At the ωB97X-D3(BJ) level, gaseous ZrF3(OH)⁻ (doublet, anion of: trifluoro(hydroxo)zirconium) shows a zirconium–fluorine distance (centre to ligand) of 1.995 Å, a Zr–O interatomic distance of 2.009 Å, a smallest F–Zr–F bond angle of 93 °, a largest fluorine–zirconium–fluorine bond angle of 140 °, a θ$_{min}$(F–Zr–O) of 97 ° and a max. bond angle F-Zr-O of 148 °.
According to CCSD(T)//ωB97X-D3(BJ), the gas-phase dissociative electron attachment e⁻ + isoprene → CH2CHCCH2 + CH3⁻ (parent molecule: 2-methyl-1,3-butadiene) (remark: not checked against measurements) has a 0 K thermochemical limit for the reaction of 3.86 eV.
At the r2SCAN+rVV10 level, the etch step *HfF + HF(g) → *HfF-F + H (on 1 O) (HF splitting its H-F bond; once the site has reacted with 1 HF) on clean ($\bar{1}$11) facet of m-HfO$_2$ (1.31 nm² cell) shows a zero-point correction to the adsorption energy before reaction of 0.06 eV and a ZPVE correction to ΔE$_{rxn}$ (product relative to separated reactants) of 0.12 eV.
At the r2SCAN on HSE06 geometries level, a N–H defect pair (N$_\text{C}$–H$_\text{i}$) in 4H-SiC (4H polytype, charge +1, spin 1/2, on the quasi-cubic site of C, about Cs symmetry, nucleus: Si with 4 C at 1.88 to 1.90 Å, 3.94 Å from the atom with the most spin, mean of 2 alike) (remark: this charge is never the stable one) shows a site spin magnetisation (Voronoi-cell integration) of 0.022 electrons.
At the RPBE//rev-vdW-DF2 level, the reaction BCl3* → BCl2* + Cl* on W(110) shows a reaction barrier measured from the adsorbed reactant of 0.13 eV and a transition-state energy relative to the gas-phase reactant of -0.76 eV.
According to r2SCAN-D4//ωB97X-D3(BJ), the gas-phase dissociative ionization e⁻ + GaMe(OH)2 → GaMe(OH)⁺ + OH + 2 e⁻ (remark: not checked against measurements) has a 0 K thermochemical limit for the reaction of 11.15 eV.
At the LAK with a full core hole on r2SCAN geometries level, an O atom (neighbours Ga at 1.91 Å (which has 4 O), In at 2.14 Å (5 O), In at 2.14 Å (5 O); 2.58 Å from the defect) at an O vacancy (charge +2; the missing O was bonded to 3 In; nearest metals In at 2.1 Å, In at 2.2 Å, In at 2.6 Å, In at 2.7 Å and Zn at 3.6 Å) in amorphous mixed oxide of indium, gallium and zinc in the atomic proportions 3:1:2 (remark: such values missed their lab check; a learned potential made the glass) shows an oxygen K-edge absorption threshold shift ΔE relative to the same atom in the absence of the defect of -0.10 eV and a defect-induced shift of the same atom's O K-edge absorption centroid of -0.19 eV.
According to PBEsol on rescaled r2SCAN geometries, F at a vacancy trap on the Ti sublattice of TiSi$_2$ (Cmcm, no. 63) (F next to 1 Si, host Si displaced off the lattice sites) (remark: not checked against measurements) has a binding energy of interstitial fluorine to the vacancy excluding ZPE (positive for attraction) of 1.99 eV and a vacancy trap binding energy for the fluorine interstitial (attraction positive, r2SCAN ZPVE included) of 2.00 eV.